[binary-encounter-Bethe (BEB) theory on Hartree-Fock orbitals with an ωB97M-V threshold] gaseous BCl2Br, name: bromodichloroborane (remark: not checked against measurements): Maxwellian-averaged ionization rate coefficient at an electron temperature of 2 eV = 1.8e-16 m³/s, Maxwellian-averaged ionization rate coefficient at an electron temperature of 3 eV = 1.8e-15 m³/s, Maxwellian-averaged ionization rate coefficient at an electron temperature of 5 eV = 1.4e-14 m³/s, Maxwellian-averaged ionization rate coefficient at an electron temperature of 10 eV = 7.7e-14 m³/s
[binary-encounter-Bethe (BEB) theory on Hartree-Fock orbitals with an ωB97M-V threshold] gaseous Zr(OEt)4, name: tetraethoxozirconium (remark: not checked against measurements; Hartree-Fock's electronic state may differ from DFT's): Maxwellian-averaged ionization rate coefficient at an electron temperature of 2 eV = 5.7e-16 m³/s, Maxwellian-averaged ionization rate coefficient at an electron temperature of 3 eV = 4.9e-15 m³/s, Maxwellian-averaged ionization rate coefficient at an electron temperature of 5 eV = 3.4e-14 m³/s, Maxwellian-averaged ionization rate coefficient at an electron temperature of 10 eV = 1.9e-13 m³/s